Task: estimate the DFT-PBE result for a two-dimensional (2D) nanosheet of SSeZr (remark: doubtful: the cell and its end members may not have kept one structure).
Answer: mixing enthalpy ΔH_mix with respect to ZrS2 and ZrSe2 in the same 2D structure 1.851 meV atom⁻¹

Task: estimate the PET-OMat-S (machine-learned potential) result for a two-dimensional (2D) nanosheet of SSe3Zr2 (remark: doubtful: the cell and its end members may not have kept one structure).
Answer: mixing enthalpy ΔH_mix with respect to ZrS2 and ZrSe2 in the same 2D structure 0.941 meV atom⁻¹